r2SCAN+D3(BJ) run on Cs₆OTe₂ (P3̄m1, trigonal) finished: lowest optical phonon at the zone centre (negative if imaginary) = 22.83 cm⁻¹, mean electronic relative permittivity = 4.090, long-wavelength refractive index (mean over directions) = 2.022, birefringence (extraordinary less ordinary index) = 0.009
BLYP+D3(BJ) run on GaAlNP (R3m, rhombohedral), -0.5% biaxial strain in the (0001) plane finished: computed band gap = 0.00 eV
r²SCAN run on ordered MgS₀.₆Se₀.₂Te₀.₂ (Imm2, orthorhombic), +4.5% shear strain between [100] and [010] (remark: without LO-TO splitting) finished: highest zone-center phonon = 381 cm⁻¹
r2SCAN+rVV10 run on YC₈ (P6/mmm, hexagonal) finished: computed band gap = 0.00 eV
LDA (VWN) run on ordered Hf₄GaSi₀.₅Ge₀.₅ (P422, tetragonal) finished: computed band gap = 0.00 eV
r²SCAN run on Sr₂CaSnTe₂Se₂ (P2/m, monoclinic), +3.6% shear strain between [001] and [010] finished: energy relative to the unstrained cell = 3.379 meV/atom, shear stress = 0.931 GPa
HSE06 run on Ti₃C₂ (P3̄m1, trigonal) finished: formation energy = -0.89 eV per atom
HSE06 run on ordered SrAuAs₀.₇₅P₀.₂₅ (Imm2, orthorhombic), -1% biaxial strain in the (001) plane finished: lowest optical phonon at the zone centre (negative if imaginary) = 25.93 cm⁻¹
r²SCAN run on Ti₃NbB₄ (Cm, monoclinic) finished: volume = 10.8 Å³ per atom
SevenNet-l3i5 (machine-learned potential) run on LuOH (R3̄m, rhombohedral) finished: volume = 11.7 Å³ per atom
HSE06 run on Ag₃NO₃S (R3c, rhombohedral) finished: computed band gap = 2.83 eV
PET-MAD-S 1.6+D3(BJ) (machine-learned potential) run on ordered MgSe₀.₅Te₀.₅ (R3m, rhombohedral) finished: energy relative to the P3m1 structure = 1.70 meV/atom
PET-OMat-S (machine-learned potential) run on TlSnBr₃ (R3c, rhombohedral) finished: volume = 39.8 Å³ per atom
r²SCAN run on Li₂AgBiBr₆ (R3, rhombohedral), +3% biaxial strain in the (0001) plane finished: strain normal to the (0001) plane = -2.718 %
PBEsol run on NbW₃Al₄ (Pm, monoclinic), on the lattice of Ti3NbAl4 finished: lowest optical phonon at the zone centre (negative if imaginary) = 44.32 cm⁻¹
HSE06 run on Zr₈AgAuGa₂ (P422, tetragonal) finished: volume = 20.8 Å³ per atom
PBEsol run on ordered AlP₀.₇₅As₀.₂₅ (Amm2, orthorhombic), -4.5% biaxial strain in the (010) plane, other dimensions held finished: computed band gap = 0.69 eV
PBEsol run on NiPtPd₈Bi₂ (C2/m, monoclinic), at 4.5 GPa (remark: without LO-TO splitting) finished: highest zone-center phonon = 216 cm⁻¹
HSE06 run on SrPt2Cu3 (P6/mmm) finished: lowest optical phonon at the zone centre (negative if imaginary) = 70.73 cm⁻¹
PBEsol run on RbAgSiF6 (P312) finished: formation energy = -2.68 eV per atom
PBEsol run on ordered MgSn₀.₅Ge₀.₅As₂ (I4̄, tetragonal) (remark: doubtful) finished: mean electronic relative permittivity = 12.41, long-wavelength refractive index (mean over directions) = 3.523
PBEsol run on Ta2VCo2Ni (C2/m) finished: lowest optical phonon at the zone centre (negative if imaginary) = 104.8 cm⁻¹
PBEsol run on MgCd4Se5 (R3m), -1.2% biaxial strain in the (0001) plane (remark: without LO-TO splitting) finished: highest zone-center phonon = 299 cm⁻¹
r2SCAN+D3(BJ) run on PdAg (Fddd, orthorhombic) finished: volume = 15.7 Å³ per atom